DFT results

r2SCAN predicts that a Zr-on-Hf substitution (Zr(Hf)) (8-fold site) in Sn3Hf5 (space group P6_3/mcm, hexagonal) (1 out of 20) has a lattice constant a of 8.408 Å, a lattice constant c of 5.717 Å, a mean distance from the doped site to its 8 nearest neighbours of 2.939 Å and a change in volume per atom of 0.216 %. PET-OMat-S (machine-learned potential) gives the Rh2Sc7Se2 (010) surface (space group Imm2, orthorhombic) (film thickness 14.0 Å) a surface energy of 1.61 J/m2. LDA predicts that the neutral W vacancy (V(W)) (next to 3 S and 3 Te) in Mo2W2S5Te3 (space group P3m1, trigonal) (48-atom supercell, elemental reference states) (remark: doubtful: it includes the strain energy of another functional's geometry) has a defect formation energy of 3.41 eV. r2SCAN predicts that Hg substituting for Zn in BaZnP2O7 (space group P-1) (1 in 4) (remark: doubtful: the cell isn't fully relaxed) has a substitution energy of 2.94 eV. PBEsol predicts that NiPt2CoFe2 (space group P4mm, tetragonal) has a bulk modulus of 230 GPa. rev-vdW-DF2 gives a two-dimensional (2D) nanosheet of CoMnS2 (space group P-4m2, tetragonal) (2-layer slab) a cleavage energy of 0.40 J/m2. LDA predicts that the InHf4C2As (11-20) surface (space group P-6m2, hexagonal) (film thickness 5.0 Å) has a density of states within about 0.2 eV of the Fermi level of 0.607 states/eV per atom. PBEsol predicts that GaAl3Fe8Cr4 (space group P-43m, cubic) (remark: doubtful) has a density of states within about 0.4 eV of the Fermi level of 0.882 states/eV per atom, a spin polarisation near the Fermi level of -19.40 %, a largest spin moment on one atom of 2.183 μB and an energy of mixing from CrFe2Al and CrFe2Ga in the F-43m structure of 0.050 meV/atom. PBEsol gives a neutral Ru vacancy (next to 6 Al, 2 Nb and 6 Ru) in NbRu5NiAl5 (space group I-4m2) (24-atom cell) a density of states within about 0.4 eV of the Fermi level of 0.392 states/eV per atom. LDA predicts that AlAu2Ca (space group Cmcm, orthorhombic) has a density of states within about 0.4 eV of the Fermi level of 0.385 states/eV per atom. PBEsol gives the Mn2CrC (110) surface (space group Cmcm, orthorhombic) (film thickness 12.6 Å) (remark: doubtful) a surface energy of 3.96 J/m2. PET-OMAD-S (machine-learned potential) gives wurtzite-derived zinc antimony nitride (space group Cmc2_1, orthorhombic) a bulk modulus of 141 GPa. PBEsol predicts that a S-on-Se substitution (S(Se)) in Ti3Se (space group P1, triclinic) (1 out of 8) (remark: doubtful: it relaxed to a cell whose proportions differ from the given one's by over 8%) has a density of states within about 0.4 eV of the Fermi level of 0.872 states/eV per atom. PBEsol gives BiBaSb (space group C2/c, monoclinic) a density of states within about 0.4 eV of the Fermi level of 0.511 states/eV per atom and an energy of mixing from BaBi2 and BaSb2 in the Fd-3m structure of 4.335 meV/atom. LDA predicts that a neutral As-on-N antisite (next to 3 Ga and 1 In) in InGa3N2As2 (space group Pm) (32-atom cell, from the pure elements) (remark: doubtful: it includes the strain energy of another functional's geometry) has a defect formation energy of -0.64 eV. r2SCAN+rVV10 gives a neutral O interstitial in MgZn7O8 (space group C2/m) (48-atom cell, from the pure elements) a defect formation energy of 1.89 eV.